## ErNi4P2 [P42/mnm], (211) surface
RPBE results
RPBE adsorption energy of O: -0.33 eV
RPBE adsorption energy of N: 0.41 eV
DFT-RPBE ΔΔE_ads(N − O): 0.74 eV

## KCo3O6 [Cmcm], (001) surface, slab: large
RPBE results
RPBE adsorption energy of O: 3.25 eV
adsorption energy of OOH calculated with the RPBE functional: 3.73 eV
RPBE-calculated ΔE_ads(O) − ΔE_ads(OOH): -0.48 eV

## NaNi6In13 [I-4m2]
RPBE results
RPBE adsorption energy of O: 0.32 eV
adsorption energy of CO calculated with the RPBE functional: -1.33 eV
RPBE-calculated ΔE_ads(O) − ΔE_ads(CO): 1.65 eV

## LaBiS [P4/nmm]
RPBE results
remark: −0.43 eV on another face
RPBE adsorption energy of O: 0.11 eV